## purple gold (AuAl2), (111) facet, film 6.9 angstroms in thickness
MS2 results
remark: doubtful: it includes the strain energy of another functional's geometry
surface energy: 1.24 J/m2

## tetragonal rutile stannic oxide, (110) facet, film 10.1 angstroms in thickness
PBEsol results
electron affinity: 6.53 eV
experimental value: SnO2 (P42/mnm): electron affinity = 4.9 eV

## rocksalt titanium monocarbide (Fm-3m, No. 225), (110) facet, film 9.2 angstroms in thickness
PBEsol results
remark: doubtful: it includes the strain energy of another functional's geometry
surface energy: 3.92 J/m2
experimental value: TiC (Fm-3m): mean surface energy = 1.19 J/m² (face)

## CrN2Ti (P4/mmm, No. 123), (110) facet, film 6.2 angstroms in thickness
PBE results
magnetic moment: 0.72 μB/atom